First-principles data

## α-cristobalite SiO$_{2}$(101) slab bearing 4.9 single silanols (≡Si-OH) per square nanometer of surface, band of the O-H stretch of OH bonded to Ge (one mode per cell) at the reacting site before the step Ge-O-H* + HfCl4 → Ge-O-HfCl3* + HCl (earlier: GeCl4 binds at O-H and loses Cl as HCl, then H2O replaces the grafted group's Cl with OH, releasing HCl (three times)), 1.6 nm² cell
PBEsol results
remark: such values missed their lab check in r2SCAN+rVV10
harmonic wavenumber: 3699 cm^-1

## a-InGaZnO$_{4}$ terminated by OH at an areal density of 6.9 nm⁻², band of the bend of OH bonded to Ga and In (the higher in wavenumber of 2 such; one mode per cell) at the reacting site after the step O-MoO2Cl* + H2O → O-MoO2(OH)* + HCl (earlier: MoO2Cl2 binds at O-H and loses Cl as HCl), 1.2 nm² cell
r²SCAN+rVV10 results
remark: such values missed their lab check in r2SCAN+rVV10; one small patch, and a learned potential made the glass; the product may have lower forms
harmonic wavenumber: 1067 cm^-1
vibrational wavenumber in the harmonic approximation with hydrogen exchanged for deuterium: 784 cm^-1

## A-La$_{2}$O$_{3}$, O-site F next to La-site Si, charge +2, at a 6-fold site of O, Cs symmetry, local vibrational mode: the 2nd highest of 4
RPBE at r²SCAN's lattice results
remark: its lab check passed, but had no case like this
harmonic wavenumber for a supercell of 70 lattice sites with single-k-point sampling: 830 cm^-1

## bare wurtzite ZnO(10-10), band of the antisymmetric Hf-O stretch of O bonded to Hf and three Zn (mixed with the Zn-O stretch of O bonded to Hf and three Zn; one mode per cell) at the reacting site after the step HfCl4 → HfCl3* + Cl*, 1.3 nm² cell
PBEsol results
remark: such values missed their lab check in r2SCAN+rVV10; the product may have lower forms; less sure, as it couples to atoms that were held
harmonic wavenumber: 526 cm^-1

## Si(100)-(2×1), with one H on each dimer atom, band of the symmetric C-H stretch of CH2 bonded to two C (one mode per cell) at the reacting site after the step Si-H* + Ru(EtCp)(dmpd) → Si-Ru(EtCp)* + Hdmpd (dmpd = 2,4-dimethylpentadienyl), 1.2 nm² cell
rev-vdW-DF2 results
remark: the product may have lower forms
harmonic wavenumber: 2897 cm^-1

## β-Si3N4(0001) with 6.0 NH2 and 6.0 NH per nm², band of the symmetric N-C stretch of CH3 bonded to N (2 modes per cell) at the reacting site after the step N-H* + HfCp(NMe2)3 → N-Hf(C5H5)(NMe2)2* + HNMe2, 1.5 nm² cell
r²SCAN+rVV10 results
remark: such values missed their lab check in r2SCAN+rVV10; the product may have lower forms
harmonic freq. (intensity-weighted avg.): 968 cm^-1
vibrational wavenumber in the harmonic approximation with hydrogen exchanged for deuterium: 836 cm^-1

## 2H-MoS$_{2}$, Mo-site Ta next to the H interstitial, 2H polytype, at the measured lattice, charge 0, C2v symmetry, local vibrational mode: the 4th highest of 4, mostly of atoms other than the defect's H, in a phonon gap
r2SCAN results
remark: its lab check passed, but had no case like this
harmonic wavenumber: 247 cm^-1

## hydroxylated monoclinic ZrO$_{2}$(001) slab carrying 7.5 bridging OH groups per square nanometer, band of the umbrella of CH3 bonded to Si (3 modes per cell) at the reacting site after the step O-H* + SiMe3(NMe2) → O-SiMe3* + HNMe2, 1.1 nm² cell
rev-vdW-DF2 results
remark: such values missed their lab check in r2SCAN+rVV10; the product may have lower forms
harmonic freq. (intensity-weighted avg.): 1227 cm^-1

## cubic Y2O3 [Ia-3], Hf on Y's site next to Si on Y's site, charge 0, C1 symmetry, local vibrational mode: the highest of 3
r2SCAN results
remark: its lab check passed, but had no case like this
harmonic wavenumber: 758 cm^-1
harmonic vibrational frequency with silicon-30 substituted for the defect's silicon-28 atom: 748 cm^-1
harmonic LVM frequency with one ¹⁶O located 1.70 Å from the defect Si replaced by ¹⁸O: 745 cm^-1

## clean (111) surface of rhodium, band of the antisymmetric Hf-Cl stretch of Cl bonded to Hf and Rh (one mode per cell) at the reacting site after the step HfCl4 → HfCl3* + Cl*, 1.0 nm² cell
PBEsol results
remark: such values missed their lab check in r2SCAN+rVV10; the product may have lower forms
harmonic wavenumber: 319 cm^-1

## bare AlN(10$\bar{1}$0), band of the antisymmetric deformation of CH3 bonded to N (mixed with the umbrella of CH3 bonded to N; 17 modes per cell) at the reacting site after the step Hf(NMe2)4 → Hf(NMe2)3* + NMe2*, 0.9 nm² cell
rev-vdW-DF2 results
remark: the product may have lower forms
harmonic freq. (intensity-weighted avg.): 1433 cm^-1

## polar orthorhombic HfO$_{2}$ [Pca2$_{1}$], Hf-site Si next to Hf-site Y, charge -1, C1 symmetry, local vibrational mode: the 2nd highest of 3
r2SCAN results
remark: its lab check passed, but had no case like this; may lie within the host's longitudinal optical band
harmonic wavenumber: 819 cm^-1
harmonic vibrational frequency with silicon-30 substituted for the defect's silicon-28 atom: 814 cm^-1

## dimerized Ge(100)-(2×1) slab with one Ge–SH and one Ge–H bond per dimer (all Ge–SH on the same side of the row), band of the bend of SH bonded to Ge and Hf (the lower in wavenumber of 2 such; one mode per cell) at the reacting site after the step S-H* + HfCl4 → S-HfCl3* + HCl, 1.3 nm² cell
r²SCAN+rVV10 results
remark: the product may have lower forms
harmonic wavenumber: 569 cm^-1
vibrational wavenumber in the harmonic approximation with hydrogen exchanged for deuterium: 417 cm^-1

## Ir(111)-(2×2)-O (fcc hollow, 1/4 ML), gain peak (mostly the C-H stretch of CH bonded to two C and Ru; the lower in wavenumber of 2 such) in the infrared difference spectrum (after less before, reacting groups only, field normal to the surface, 20 cm-1 line width) of the step Ru(EtCp)2 → C14H17Ru* + H* (Ru(EtCp)2 dissociates at a C-H bond of an ethyl's CH3), 1.0 nm² cell
r²SCAN+rVV10 results
remark: such values missed their lab check in r2SCAN+rVV10; the product may have lower forms
harmonic wavenumber: 3145 cm^-1

## clean (111) surface of aluminum, band of the antisymmetric deformation of CH3 bonded to N (4 modes per cell) at the reacting site after the step SiMe3* → SiMe2* + Me* (earlier: SiMe3(NMe2) dissociates at its bond to NMe2), 1.1 nm² cell
PBEsol results
remark: such values missed their lab check in r2SCAN+rVV10; the product may have lower forms
harmonic freq. (intensity-weighted avg.): 1409 cm^-1

## zincblende AlAs [F$\bar{4}$3m], As-site C next to a vacant As site, charge 0, Cs symmetry, local vibrational mode: the 7th highest of 11 found about its light atoms, mostly of atoms other than the defect's C, in a phonon gap
r2SCAN results
remark: its lab check passed, but had no case like this; the defect has a further local mode, which wasn't calculated
harmonic wavenumber: 298 cm^-1